DFT-PBE run on hexagonal In6SSi (No. 187) finished: formation energy per atom = 0.12 eV/atom